Simulation summary

- C13H15FN2O3 (P-1): r2SCAN+rVV10 effective mass of holes at 5° to the b-axis 5.9 m_0, hole eff. mass (4° from a) 12 m_0
- orthorhombic BiGa<sub>2</sub>OF<sub>7</sub> (Imm2): DFT-r2SCAN hole effective mass along the c axis 0.96 m_0, b-axis hole effective mass 5.1 m_0, a-axis hole mass m<sub>h</sub>,a 6.2 m_0